amorphous InGaZn4O7 with an amorphous HfO2 overlayer, In atom (bonded to 4 O at 2.15 to 2.28 Å; 1.9 Å from the defect's centre; 4.1 Å into the amorphous InGaZn4O7 from the interface) at an O vacancy (charge 0; 5.5 Å into the amorphous InGaZn4O7 from the interface) in a stack by r²SCAN ΔSCF on HSE06 geometries (remark: atoms' shifts narrowly missed their lab check; one small model of the interface) → core-level In 3d binding-energy shift (relative to the same atom without the defect) -0.11 eV
amorphous In-Ga-Zn-O (In:Ga:Zn = 2:1:1), nearest metal to an H on metal at an O vacancy holding one H (charge +1) by r²SCAN ΔSCF (remark: not checked against measurements; a learned potential made the glass; without the cell's charged background, about 0.2 eV higher per unit of positive charge; some sites include a lasting rearrangement of the glass) → core-level In 3d binding-energy shift (relative to its element's mean in the defect-free film, mean over 9 sites where that is In) 0.14 eV, core-level In 3d binding-energy shift (relative to its element's mean in the defect-free film, lowest of 9 sites where that is In) -0.27 eV, core-level In 3d binding-energy shift (relative to its element's mean in the defect-free film, highest of 9 sites where that is In) 0.35 eV, core-level In 3d binding-energy shift (relative to its element's mean in the defect-free film, mean over the 6 sites where it's bonded to 4 O and 1 H) 0.18 eV, core-level In 3d binding-energy shift (relative to its element's mean in the defect-free film, mean over the 3 sites where it's bonded to 5 O and 1 H) 0.06 eV, core-level Zn 2p binding-energy shift (relative to its element's mean in the defect-free film, mean over 7 sites where that is Zn) 0.42 eV
amorphous In-Ga-Zn-O (In:Ga:Zn = 3:2:1), In atom (with a share of the trapped electrons; neighbours O at 2.16, 2.20, 2.24, 2.32 and 2.55 Å; nearest metal In at 2.94 Å; 1.67 Å from the defect) at an O vacancy with one H 2.4 Å away (charge -1; as H on metal; the missing O was bonded to 1 In, 1 Ga and 2 Zn; the metals nearest to the vacant site are In at 1.7 Å, In at 1.9 Å, Ga at 2.5 Å, In at 2.5 Å and In at 3.4 Å) by LAK ΔSCF on r²SCAN geometries (remark: not checked against measurements; a learned potential made the glass; it may ionize in a larger cell; metals trap two of the electrons, and in HSE06 such forms are almost never as stable as charge +1; without the cell's charged background, about 0.2 eV higher per unit of positive charge) → core-level In 3d binding-energy shift (relative to its element's mean in the defect-free film) -0.14 eV
amorphous In-Ga-Zn-O (In:Ga:Zn = 2:3:1), In atom (neighbours O at 2.08, 2.11, 2.13, 2.13, 2.38 and 2.41 Å; nearest metal Ga at 3.05 Å), defect-free, quenched sample 5 by r²SCAN ΔSCF (remark: not checked against measurements; a learned potential made the glass) → core-level In 3d binding-energy shift (relative to its element's mean in the defect-free film) 0.05 eV
non-crystalline In-Zn oxide of metal composition In:Zn = 1:2, In atom (with a share of the trapped electrons; neighbours O at 2.16, 2.20, 2.21 and 2.39 Å; nearest metal Zn at 2.83 Å; 1.82 Å from the defect) at an O vacancy with one H 2.4 Å away (charge -1; as H on metal; the missing O was bonded to 2 In and 2 Zn; the metals nearest to the vacant site are In at 1.8 Å, Zn at 2.2 Å, In at 2.4 Å, Zn at 2.4 Å and Zn at 3.5 Å) by HSE06 ΔSCF on r²SCAN geometries (remark: not checked against measurements; a learned potential made the glass; it may ionize in a larger cell; metals trap two of the electrons, and in HSE06 such forms are almost never as stable as charge +1; without the cell's charged background, about 0.2 eV higher per unit of positive charge) → core-level In 3d binding-energy shift (relative to its element's mean in the defect-free film) -0.89 eV
non-crystalline In-Zn oxide of metal composition In:Zn = 2:1, In atom (with a share of the trapped electrons; neighbours O at 2.20, 2.26, 2.30 and 2.53 Å; nearest metal Zn at 2.80 Å; 2.45 Å from the defect) at interstitial H (charge -1; as a hydroxyl; nearest metals In at 2.4 Å, In at 2.7 Å, In at 2.7 Å, In at 2.8 Å and Zn at 2.8 Å) by HSE06 ΔSCF on r²SCAN geometries (remark: not checked against measurements; a learned potential made the glass; the structure isn't a minimum in HSE06; it may ionize in a larger cell; metals trap two of the electrons, and in HSE06 such forms are almost never as stable as charge +1; without the cell's charged background, about 0.2 eV higher per unit of positive charge) → core-level In 3d binding-energy shift (relative to its element's mean in the defect-free film) -0.13 eV
a-In2O3, In atom (with a share of the trapped electrons; neighbours O at 2.11, 2.24, 2.36 and 2.37 Å; nearest metal In at 2.82 Å; 2.71 Å from the defect) at interstitial H (charge -1; as a hydroxyl; nearest metals In at 2.5 Å, In at 2.6 Å, In at 2.7 Å, In at 2.8 Å and In at 2.9 Å) by HSE06 ΔSCF on r²SCAN geometries (remark: not checked against measurements; a learned potential made the glass; it may ionize in a larger cell; metals trap two of the electrons, and in HSE06 such forms are almost never as stable as charge +1; includes a lasting rearrangement of the glass; without the cell's charged background, about 0.2 eV higher per unit of positive charge) → core-level In 3d binding-energy shift (relative to its element's mean in the defect-free film) 0.05 eV
amorphous InGaZnO4 of low density (5.24 g/cm³), metal atom (of those within 4 Å) whose 1s level changes most at an O vacancy (charge +2) by HSE06 ΔSCF on r²SCAN geometries (remark: not checked against measurements; a learned potential made the glass; without the cell's charged background, about 0.2 eV higher per unit of positive charge; some sites aren't minima in HSE06; some sites include a lasting rearrangement of the glass) → core-level In 3d binding-energy shift (relative to its element's mean in the defect-free film, mean over 6 sites where that is In) 0.69 eV, core-level In 3d binding-energy shift (relative to its element's mean in the defect-free film, lowest of 6 sites where that is In) 0.36 eV, core-level In 3d binding-energy shift (relative to its element's mean in the defect-free film, highest of 6 sites where that is In) 1.33 eV
amorphous In-Ga-Zn-O (In:Ga:Zn = 5:1:3), In atom (with a share of the trapped electrons; neighbours O at 2.12, 2.14 and 2.16 Å; nearest metal Zn at 2.54 Å; 2.86 Å from the defect) at interstitial H (charge -1; as a hydroxyl; nearest metals Zn at 2.3 Å, In at 2.6 Å, Ga at 2.8 Å, In at 2.9 Å and Zn at 3.0 Å) by r²SCAN ΔSCF (remark: not checked against measurements; a learned potential made the glass; it may ionize in a larger cell; metals trap two of the electrons, and in HSE06 such forms are almost never as stable as charge +1; without the cell's charged background, about 0.2 eV higher per unit of positive charge) → core-level In 3d binding-energy shift (relative to its element's mean in the defect-free film) -0.49 eV
non-crystalline In-Ga oxide of metal composition In:Ga = 3:1, In atom (neighbours O at 2.04, 2.05, 2.14 and 2.31 Å; nearest metal Ga at 3.09 Å; 2.71 Å from the defect) at an O vacancy (charge +2; the missing O was bonded to 2 In and 1 Ga; nearest metals Ga at 2.1 Å, In at 2.5 Å, In at 2.7 Å, In at 3.1 Å and In at 3.2 Å) by r²SCAN ΔSCF (remark: not checked against measurements; a learned potential made the glass; without the cell's charged background, about 0.2 eV higher per unit of positive charge) → core-level In 3d binding-energy shift (relative to its element's mean in the defect-free film) 0.73 eV
non-crystalline In-Zn oxide of metal composition In:Zn = 1:1, In atom (neighbours O at 1.99, 2.03, 2.10 and 2.12 Å; nearest metal Zn at 2.88 Å; 2.44 Å from the defect) at an O vacancy (charge +2; the missing O was bonded to 2 In and 2 Zn; nearest metals In at 2.4 Å, In at 2.7 Å, Zn at 2.7 Å, Zn at 2.7 Å and Zn at 2.7 Å) by r²SCAN ΔSCF (remark: not checked against measurements; a learned potential made the glass; without the cell's charged background, about 0.2 eV higher per unit of positive charge) → core-level In 3d binding-energy shift (relative to its element's mean in the defect-free film) 0.52 eV
amorphous In3GaZn2O8 with an amorphous Al2O3 overlayer, In atom (bonded to 4 O at 2.14 to 2.44 Å and 1 Ga at 2.71 Å; 1.9 Å from the defect's centre; 0.3 Å into the amorphous In3GaZn2O8 from the interface) at an O vacancy (charge 0; 1.1 Å into the amorphous In3GaZn2O8 from the interface) in a stack by HSE06 ΔSCF (remark: atoms' shifts narrowly missed their lab check; one small model of the interface; includes a wider rearrangement of the stack; atoms move off their sites) → core-level In 3d binding-energy shift (relative to the same atom without the defect) -0.41 eV
non-crystalline In-Ga oxide of metal composition In:Ga = 1:2, In atom (neighbours O at 2.05, 2.11, 2.17, 2.17 and 2.24 Å; nearest metal Ga at 3.13 Å), defect-free, quenched sample 6 by r²SCAN ΔSCF (remark: not checked against measurements; a learned potential made the glass) → core-level In 3d binding-energy shift (relative to its element's mean in the defect-free film) 0.20 eV
amorphous In-Ga-Zn-O (In:Ga:Zn = 3:1:1), nearest metal to an H on metal at an O vacancy holding two H (charge 0) by r²SCAN ΔSCF (remark: not checked against measurements; a learned potential made the glass; some sites aren't minima in HSE06) → core-level In 3d binding-energy shift (relative to its element's mean in the defect-free film, mean over 6 sites where that is In) 0.11 eV, core-level In 3d binding-energy shift (relative to its element's mean in the defect-free film, lowest of 6 sites where that is In) -0.47 eV, core-level In 3d binding-energy shift (relative to its element's mean in the defect-free film, highest of 6 sites where that is In) 0.49 eV, scatter (1σ) of the core-level In 3d binding-energy shift (over 6 sites where that is In) 0.36 eV
non-crystalline In-Ga oxide of metal composition In:Ga = 1:1, In atom (neighbours O at 2.13, 2.15, 2.16, 2.17, 2.19 and 2.31 Å; nearest metal Ga at 2.95 Å; 2.83 Å from the defect) at interstitial H (charge +1; as a hydroxyl; nearest metals Ga at 2.5 Å, In at 2.6 Å, Ga at 2.6 Å, Ga at 2.7 Å and In at 2.8 Å) by HSE06 ΔSCF on r²SCAN geometries (remark: not checked against measurements; a learned potential made the glass; includes a lasting rearrangement of the glass; without the cell's charged background, about 0.2 eV higher per unit of positive charge) → core-level In 3d binding-energy shift (relative to its element's mean in the defect-free film) 0.35 eV
amorphous In2O3 with an amorphous HfO2 overlayer, In atom (bonded to 5 O at 2.13 to 2.23 Å; 4.7 Å from the defect's centre; 6.1 Å into the amorphous In2O3 from the other interface) at N on O's site with added H (charge +6; 4.6 Å into the amorphous In2O3 from the interface) in a stack by r²SCAN ΔSCF on HSE06 geometries (remark: atoms' shifts narrowly missed their lab check; one small model of the interface; includes a wider rearrangement of the stack; an unsure alignment; atoms move off their sites) → core-level In 3d binding-energy shift (relative to the same atom without the defect) 0.81 eV
amorphous In-Ga-Zn-O (In:Ga:Zn = 3:1:2), In atom (neighbours O at 2.11, 2.13, 2.16, 2.22, 2.33 and 2.39 Å; nearest metal Ga at 2.90 Å; 3.64 Å from the defect) at an O vacancy (charge +2; the missing O was bonded to 1 In, 2 Ga and 1 Zn; nearest metals Zn at 2.2 Å, Ga at 2.3 Å, Ga at 2.4 Å, In at 2.5 Å and Zn at 3.4 Å) by HSE06 ΔSCF on r²SCAN geometries (remark: not checked against measurements; a learned potential made the glass; without the cell's charged background, about 0.2 eV higher per unit of positive charge) → core-level In 3d binding-energy shift (relative to its element's mean in the defect-free film) 0.15 eV
amorphous In-Zn oxide (In:Zn = 5:1), In atom (neighbours O at 2.13, 2.15, 2.15 and 2.19 Å; H at 2.01 Å; nearest metal Zn at 3.01 Å; 1.67 Å from the defect) at an O vacancy holding one H (charge -1; as H on metal; the missing O was bonded to 3 In; nearest metals In at 1.7 Å, In at 2.0 Å, In at 2.3 Å, In at 2.9 Å and Zn at 3.4 Å) by r²SCAN ΔSCF (remark: not checked against measurements; a learned potential made the glass; the structure isn't a minimum in HSE06; it may ionize in a larger cell; metals trap two of the electrons, and in HSE06 such forms are almost never as stable as charge +1; without the cell's charged background, about 0.2 eV higher per unit of positive charge) → core-level In 3d binding-energy shift (relative to its element's mean in the defect-free film) 0.41 eV
amorphous In-Ga-Zn-O (In:Ga:Zn = 1:1:2), In atom (with a share of the trapped electrons; neighbours O at 2.15, 2.15, 2.22 and 2.31 Å; H at 2.37 Å; nearest metal Ga at 2.74 Å; 2.03 Å from the defect) at an O vacancy holding one H (charge -1; as H on metal; the missing O was bonded to 1 In, 1 Ga and 2 Zn; nearest metals In at 2.0 Å, Zn at 2.0 Å, Zn at 2.1 Å, Ga at 2.2 Å and Zn at 3.4 Å) by r²SCAN ΔSCF (remark: not checked against measurements; a learned potential made the glass; metals trap two of the electrons, and in HSE06 such forms are almost never as stable as charge +1; without the cell's charged background, about 0.2 eV higher per unit of positive charge) → core-level In 3d binding-energy shift (relative to its element's mean in the defect-free film) -0.26 eV
amorphous In-Ga-Zn-O (In:Ga:Zn = 2:1:3), In atom (neighbours O at 2.05, 2.05, 2.15, 2.24 and 2.28 Å; nearest metal Zn at 3.06 Å), defect-free, quenched sample 4 by r²SCAN ΔSCF (remark: not checked against measurements; a learned potential made the glass) → core-level In 3d binding-energy shift (relative to its element's mean in the defect-free film) 0.12 eV
non-crystalline In-Ga oxide of metal composition In:Ga = 2:1, In atom (with a share of the trapped electrons; neighbours O at 2.18, 2.24 and 2.31 Å; nearest metal Ga at 3.09 Å; 2.82 Å from the defect) at interstitial H (charge -1; as a hydroxyl; nearest metals Ga at 2.3 Å, In at 2.4 Å, In at 2.5 Å, In at 2.7 Å and In at 2.8 Å) by r²SCAN ΔSCF (remark: not checked against measurements; a learned potential made the glass; it may ionize in a larger cell; metals trap two of the electrons, and in HSE06 such forms are almost never as stable as charge +1; without the cell's charged background, about 0.2 eV higher per unit of positive charge) → core-level In 3d binding-energy shift (relative to its element's mean in the defect-free film) -0.71 eV
non-crystalline In-Zn oxide of metal composition In:Zn = 1:3, In atom (neighbours O at 2.11, 2.11, 2.16, 2.20, 2.31 and 2.55 Å; nearest metal Zn at 3.01 Å), defect-free, quenched sample 7 by LAK ΔSCF on r²SCAN geometries (remark: not checked against measurements; a learned potential made the glass) → core-level In 3d binding-energy shift (relative to its element's mean in the defect-free film) 0.43 eV
amorphous In-Ga-Zn-O (In:Ga:Zn = 1:4:1), In atom (neighbours O at 2.05, 2.08, 2.12, 2.19 and 2.26 Å; nearest metal Zn at 3.04 Å; 2.79 Å from the defect) at an O vacancy (charge +2; the missing O was bonded to 2 In and 1 Ga; nearest metals In at 2.3 Å, Ga at 2.7 Å, In at 2.8 Å, Ga at 3.1 Å and Ga at 3.3 Å) by LAK ΔSCF on r²SCAN geometries (remark: not checked against measurements; a learned potential made the glass; without the cell's charged background, about 0.2 eV higher per unit of positive charge) → core-level In 3d binding-energy shift (relative to its element's mean in the defect-free film) -0.12 eV
amorphous In-Ga-Zn-O (In:Ga:Zn = 2:1:2), In atom (with a share of the trapped electrons; neighbours O at 2.02, 2.06 and 2.16 Å; nearest metal Zn at 2.70 Å; 1.62 Å from the defect) at an O vacancy (charge 0; the missing O was bonded to 1 In, 1 Ga and 1 Zn; nearest metals Ga at 1.6 Å, In at 1.6 Å, Zn at 2.0 Å, In at 3.3 Å and Zn at 3.4 Å) by LAK ΔSCF on r²SCAN geometries (remark: not checked against measurements; a learned potential made the glass) → core-level In 3d binding-energy shift (relative to its element's mean in the defect-free film) -0.01 eV
amorphous In-Ga-Zn-O (In:Ga:Zn = 1:3:6), In atom (neighbours O at 2.11, 2.12, 2.21, 2.21, 2.27 and 2.32 Å; nearest metal Ga at 3.02 Å), defect-free, quenched sample 6 by HSE06 ΔSCF on r²SCAN geometries (remark: not checked against measurements; a learned potential made the glass) → core-level In 3d binding-energy shift (relative to its element's mean in the defect-free film) -0.29 eV
amorphous In-Ga-Zn-O (In:Ga:Zn = 10:1:1), In atom (neighbours O at 2.03, 2.07, 2.14, 2.21 and 2.28 Å; nearest metal In at 3.08 Å; 2.16 Å from the defect) at an O vacancy (charge +2; the missing O was bonded to 4 In; nearest metals In at 2.1 Å, In at 2.2 Å, In at 2.5 Å, In at 2.6 Å and Zn at 3.4 Å) by r²SCAN ΔSCF (remark: not checked against measurements; a learned potential made the glass; without the cell's charged background, about 0.2 eV higher per unit of positive charge) → core-level In 3d binding-energy shift (relative to its element's mean in the defect-free film) 0.37 eV
amorphous In-Zn oxide (In:Zn = 1:5), In atom (with a share of the trapped electrons; neighbours O at 2.05, 2.11 and 2.18 Å; nearest metal Zn at 2.73 Å; 1.8 Å from the defect) at an O vacancy (charge 0; the missing O was bonded to 1 In and 3 Zn; nearest metals Zn at 1.7 Å, In at 1.8 Å, Zn at 2.1 Å, Zn at 2.2 Å and Zn at 3.2 Å) by LAK ΔSCF on r²SCAN geometries (remark: not checked against measurements; a learned potential made the glass; includes a lasting rearrangement of the glass) → core-level In 3d binding-energy shift (relative to its element's mean in the defect-free film) 0.02 eV
amorphous In3GaZn2O8 with an amorphous HfO2 overlayer, In atom (bonded to 3 O at 2.15 to 2.45 Å; 1.6 Å from the defect's centre; 0.5 Å into the amorphous In3GaZn2O8 from the interface) at an O vacancy (charge 0; 0.7 Å into the amorphous In3GaZn2O8 from the interface) in a stack by PBEsol ΔSCF on HSE06 geometries (remark: atoms' shifts narrowly missed their lab check; one small model of the interface) → core-level In 3d binding-energy shift (relative to the same atom without the defect) -0.54 eV, initial-state part of the In 3d shift (relative to the same atom without the defect) -0.12 eV, final-state (screening) part of the In 3d shift (relative to the same atom without the defect) -0.42 eV
amorphous In-Ga-Zn oxide (In:Ga:Zn = 5:1:6), In atom (neighbours O at 2.11, 2.16, 2.18, 2.18 and 2.37 Å; H at 1.83 Å; nearest metal Zn at 3.09 Å; 1.83 Å from the defect) at interstitial H (charge -1; as H on metal; nearest metals In at 1.8 Å, Ga at 2.2 Å, Zn at 2.6 Å, Zn at 2.7 Å and Ga at 2.9 Å) by HSE06 ΔSCF on r²SCAN geometries (remark: not checked against measurements; a learned potential made the glass; usually not the lowest form at this charge; without the cell's charged background, about 0.2 eV higher per unit of positive charge) → core-level In 3d binding-energy shift (relative to its element's mean in the defect-free film) -0.17 eV
zinc blende cadmium(II) telluride, hydrogen–indium defect pair (H_i–In_Cd), charge 0, atom: In with 1 H at 1.78 Å and 4 Te at 2.83 to 3.57 Å, part of the defect by PBEsol ΔSCF on r²SCAN geometries (remark: such values missed their lab check, which had only other elements) → core-level In 3d binding-energy shift (relative to In on Cd's site at charge +1) -0.76 eV
amorphous In-Ga-Zn-O (In:Ga:Zn = 4:1:1), In atom (neighbours O at 2.16, 2.22, 2.27, 2.32 and 2.49 Å; H at 1.78 Å; nearest metal Zn at 3.15 Å; 1.78 Å from the defect) at two interstitial H from a split H2 (charge 0; as one H on metal and a hydroxyl; the metals nearest to either H are In at 1.8 Å, In at 2.6 Å, In at 2.6 Å, In at 2.6 Å and In at 2.7 Å) by HSE06 ΔSCF on r²SCAN geometries (remark: not checked against measurements; a learned potential made the glass) → core-level In 3d binding-energy shift (relative to its element's mean in the defect-free film) 0.03 eV
zinc-blende InP (space group F-43m), Li on In's site, charge -2, atom: In with 4 P at 2.52 to 2.58 Å, 4.1 Å from the defect by HSE06 ΔSCF on r²SCAN geometries (remark: such values missed their lab check, which had only other elements; one k-point can split like atoms by about 0.3 eV) → core-level In 3d binding-energy shift (relative to the perfect crystal) -0.59 eV